Calculated properties

Q: What does DFT-r2SCAN give for MgSr₂Al₇ (No. 115)?
A: The formation energy is -0.25 eV/atom.

Q: What does DFT-r2SCAN give for KNaZn₂P₂ (No. 164)?
A: The formation energy is -0.57 eV/atom.